Simulation summary

r²SCAN predicts that MgFe₆Ge₆ (P6/mmm, #191) has a net moment of 0.0 μB per atom.

r²SCAN gives BaSrFe₂O₆ (P6₃mc, #186) a net moment of 0.0 μB per atom.

r²SCAN predicts that TlSnAs₂ (P3m1, #156) has a net moment of 0.0 μB per atom.

HSEsol gives cubic Rb₂AgSbCl₆ a net moment of 0.0 μB per atom.

GGA-PBE gives SmAuGe (P6₃mc, #186) (remark: 4f moments left out) a net moment of 0.0 μB per atom.

GGA-PBE gives Gd₄MnFeCl₂ (P3m1, #156) a net moment of 0.2 μB per atom.

r²SCANh predicts that YBS3 (P21) has a net moment of 0.0 μB per atom.

HSE gives rhombohedral perovskite lanthanum gallate a net moment of 0.0 μB per atom.

r²SCAN predicts that Na₂Ni₃Fe₂O₁₀ (C2, #5) has a net moment of 0.0 μB per atom.

r²SCAN+rVV10 gives Y4P3 (Cmmm) a net moment of 0.0 μB per atom.

r²SCAN predicts that CsFeMo2O8 (P-3m1) has a net moment of 0.0 μB per atom.

r²SCAN+U gives NiSbO4 (I41md) a net moment of 0.2 μB per atom.

r²SCAN gives LaCeSb (I4/mmm, #139) a net moment of 0.4 μB per atom.

r²SCAN gives CsCoS2 (C2/c) a net moment of 0.1 μB per atom.

r²SCAN gives GdPd (Pm3̄m, #221) a net moment of 0.0 μB per atom.

r²SCAN+D4 gives Zr₂I₃Br₃ (P6̄2m, #189) a net moment of 0.0 μB per atom.

HSE predicts that CsHg₂GaF₆ (I4̄, #82) has a net moment of 0.0 μB per atom.

r²SCAN gives CsLiCdSe₂ (P4₂/mmc, #131) a net moment of 0.0 μB per atom.

r²SCAN+D3 predicts that La₃GdO₄Cl₄ (P4mm, #99) has a net moment of 0.6 μB per atom.

r²SCAN gives KAgFeSe₂ (Cccm, #66) a net moment of 0.0 μB per atom.

r²SCAN predicts that aluminum phosphide (AlP) (Aem2, #39) has a net moment of 0.0 μB per atom.

r²SCAN gives Rb₃CrMn₂P₃ (Cmme, #67) a net moment of 0.0 μB per atom.

r²SCAN+D4 gives tetraphosphorus trisulfide diiodide (P₄S₃I₂) (P2₁/m, #11) a net moment of 0.0 μB per atom.

GGA-PBE predicts that KAlS₂ (I4̄m2, #119) has a net moment of 0.0 μB per atom.